La2WO4(TeO3)2 (space group C2/c); DFT-r2SCAN; minimum tungsten–oxygen bond distance d_min: 1.79 angstrom; minimum tellurium–oxygen bond distance d_min: 1.88 angstrom; minimum lanthanum–oxygen bond distance d_min: 2.43 angstrom
Cs2NiP2 (space group Cmcm); r2SCAN+rVV10; P–P nearest-neighbor distance: 2.17 angstrom; minimum nickel–phosphorus bond distance d_min: 2.23 angstrom; minimum cesium–nickel bond distance d_min: 3.40 angstrom; minimum cesium–phosphorus bond distance d_min: 3.51 angstrom